an O vacancy with added N near the interface of amorphous Al2O3 on bixbyite In2O3(001), 1.2 Å into the amorphous Al2O3 from interface 1 by HISS (remark: one site in one model; shallow levels aren't counted) => thermodynamically stable charge state q at EF = Ev of bixbyite In2O3 3 e, stable defect charge at EF − E_VBM = Eg in bixbyite In2O3 -1 e